DFT results

| compound | case | method | remark | E_ads = E(surface + reactant) − E(surface) − E(reactant) [eV] | reaction energy ΔEr (product relative to isolated reactants) [eV] | ΔEr for the best of the sites examined (separated reactants to product) [eV] |
|---|---|---|---|---|---|---|
| α-cristobalite SiO2(101) with 4.9 Cl per nm² | etch step (*O)3SiCl + HF(g) → (*O)2SiClF + *OH (HF breaking the Si-O back bond), 1.63 nm² cell | rev-vdW-DF2//r2SCAN+rVV10 | not checked against measurements | -0.21 | 0.62 | -0.29 |